Computed values

With r²SCAN, we obtain for the Mo interstitial (Moᵢ) in YAG (yttrium aluminium garnet) a Bader charge of the Mo atom in charge state +6 of 2.81 e, a Bader charge of the Mo atom in charge state +5 of 2.52 e, a Bader charge of the Mo atom in charge state +4 of 2.18 e, a Bader charge of the Mo atom in charge state +3 of 1.82 e, a Bader charge of the Mo atom in charge state +2 of 1.27 e and a Bader charge of the Mo atom in charge state +1 of 0.86 e.